[GGA-PBEsol] Co2Fe3 (No. 69), (010) surface, 4.0-Å-thick slab (remark: doubtful): magnetic moment = 2.4 μB/atom
[r²SCAN] TiNbRu4Al2 (R-3m) (remark: doubtful: it includes the strain energy of another functional's geometry): formation energy = -0.8 eV/atom
[GGA-PBEsol] Fe3Ni2 (No. 69), (010) surface, 5.6-Å-thick slab: computed band gap = 0.0 eV
[LDA] NaSbSeTe (No. 31), two-dimensional crystal, number of layers: 1: electron affinity = 4.6 eV
[GGA-PBEsol] ordered InGa0.5Al0.5O3 (No. 187), neutral Al-on-In antisite defect, 40-site supercell, all Δμ = 0 relative to the elemental phases: formation energy = -2.9 eV
[r²SCAN] YCoGa5 (P4/mmm), neutral Y vacancy, 28-atom cell, from the pure elements: formation energy = 3.1 eV
[GGA-PBEsol] Al3Co2FeNi2 (No. 107), neutral Ni vacancy, 32 atoms/cell: density of states within about 0.4 eV of the Fermi level = 0.615 states/eV per atom, spin polarisation near the Fermi level = -20.65 %, net spin moment of the cell = 18.84 μB, largest spin moment on one atom = 2.741 μB
[GGA-PBEsol] Al2As4Ga3InP2 (No. 6): volume = 23 Å³/atom
[PBE+D3(BJ)] rock-salt CaO (Fm-3m), (110) surface, 13.7 Å film: ionization potential = 3.6 eV
[GGA-PBE] AlCo2Si2 (No. 164): lattice constant a = 3.940 Å, lattice constant c = 4.636 Å, density = 5.357 g/cm³, mean distance to the nearest neighbour = 2.296 Å, shortest distance between two atoms = 2.271 Å
[LDA] ordered Sn0.75Ge0.25 (No. 156), (11-20) surface, film thickness: 4.5 Å, termination: H (remark: doubtful: it includes the strain energy of another functional's geometry): surface energy relative to the bulk and H2 molecules = 0.357 J/m²
[r²SCAN] CrF3 (R-3c), Co substituting for Cr, 1 in 8: substitution energy = 3.9 eV
[SevenNet-l3i5 (machine-learned potential)] Fe7Ta6 μ phase: volume = 14 Å³/atom
[MS2] Na2O3Ru (No. 12): largest spin moment on one atom = 1.456 μB
[GGA-PBEsol] B20 MnSi (No. 198), (001) surface, 4.5-Å-thick slab: density of states within about 0.2 eV of the Fermi level = 0.637 states/eV per atom, spin polarisation near the Fermi level = -24.89 %, largest spin moment on one atom = 2.673 μB
[r²SCAN] Al2InN6Sc2Y (No. 1): hole mass (harmonic mean over directions) = 1.974 m_e, energy of mixing from ScInAlN3 and ScYAlN3 in the Cc structure = 5.196 meV/atom
[GGA-PBEsol] Sn7Si (P-43m), Sb substituting for Si, 1 in 4: lattice constant a = 6.439 Å, mean distance from the doped site to its 4 nearest neighbours = 2.896 Å, change in volume per atom = 2.305 %
[HSE06@PBE] wurtzite AlN (P63mc), (11-20) surface, 7.8 Å film: computed smallest direct gap = 3.947 eV [observed: bulk AlN (wurtzite, P63mc): band gap = 6.1 eV (0 K)]
[revPBE] YSc4N5 (C2/m), (100) surface, 4.7 Å film: work function = 3.1 eV
[PBE+D2] NbSSe (No. 160), two-dimensional crystal, 3L (remark: doubtful): work function = 5.8 eV
[r²SCAN] Nb2N3 (P-3m1), (10-10) surface, 7.8 Å film: work function = 3.7 eV
[GGA-PBE] ordered PtGe0.5Si0.5 (No. 11), (010) surface, 7.3-Å-thick slab: mean distance to the nearest neighbour = 2.421 Å, distance between the film's outermost nuclei = 5.912 Å, shortest distance between two atoms = 2.374 Å
[GGA-PBE] MoNTi (No. 119): volume = 12 Å³/atom
[LDA] BiNi2SbY2 (No. 160), (11-20) surface, 8.9-Å-thick slab (remark: doubtful: it includes the strain energy of another functional's geometry): surface energy = 1.6 J/m2
[GGA-PBE] CHfN2Zr2 (No. 71), (001) surface, 4.9-Å-thick slab: surface energy = 2.4 J/m2
[r2SCAN+SOC] C4Ti3W (No. 166): density of states within about 0.2 eV of the Fermi level = 0.246 states/eV per atom
[GGA-PBEsol] LiZn3 (No. 194): density of states within about 0.2 eV of the Fermi level = 0.262 states/eV per atom
[GGA-PBEsol] Cd2HgS2Se (No. 156): formation energy = -0.5 eV/atom
[MACE-MPA-0 (machine-learned potential)] C2HfNb (No. 123): formation energy = -0.8 eV/atom
[PET-OMAD-S (machine-learned potential)] MgSe4Y2 (No. 227): longitudinal speed of sound in a polycrystal = 4.169 km/s, transverse speed of sound in a polycrystal = 2.043 km/s, elastic Debye temperature = 226.5 K
[rVV10] AuCoH4O4 (No. 2): magnetic moment = 0.2 μB/atom
[GGA-PBEsol] CSi3 (P3m1), (11-20) surface, 6.7 Å film: ionization potential = 4.7 eV